{"formula": "bare W(110)", "case": "MoF6 adsorbed on a full inhibitor layer of acetic acid (bound by AcOH → C2H3O2* + ½ H2; 7.4 per nm²), 1.48 nm² cell", "xc": "r²SCAN+rVV10", "remark": "not checked against measurements; the adsorbed precursor is ionized, so this holds only at about one per cell", "energy of molecular adsorption, with negative values meaning bound [eV]": -1.72}
{"formula": "clean C54-TiSi2(001) surface", "case": "tricarbonyl(trimethylenemethane)ruthenium adsorbed on a full inhibitor layer of butylphosphonic acid (bound by BuPO3H2 → PC4H10O3* + H*; 3.8 per nm²), less one molecule per cell,, 1.57 nm² cell", "xc": "r²SCAN+rVV10", "remark": "not checked against measurements; the slab has a lower form", "energy of molecular adsorption, with negative values meaning bound [eV]": -0.80}